## Cu1 K1 O6 V2 in C2/c, monoclinic
r²SCAN results
volume: 13.8 Å3/atom

## Pt5 Ru4 Sb1 in Cmmm, orthorhombic
r²SCAN results
volume: 15.1 Å3/atom